First-principles data

| Formula | Symmetry | Method | Theoretical E_g [eV] |
|---|---|---|---|
| yttrium tungsten oxide Y2W3O12 | P-1 | DD-r²SCANH with spin-orbit coupling | 6.25 |
| LaGeAsO6 | P312 | HSE | 5.84 |